Computed values

| Crystal | Case | Theory | Remark | ⁷⁵As isotropic hyperfine coupling constant a<sub>iso</sub> [MHz] | b(⁷⁵As) (anisotropic hf term, A∥ = a + 2b) [MHz] |
|---|---|---|---|---|---|
| GaAs | Na<sub>Ga</sub> defect, charge -1, spin 1/2, about C3v symmetry, nucleus: As with 3 Ga at 2.40 to 2.41 Å and 1 Na at 2.65 Å, 4.55 Å from the atom with the most spin, mean of 3 alike | DD-PBE0 on HSE06 geometries | the isotropic part lacks core polarization | 5.75 | 6.89 |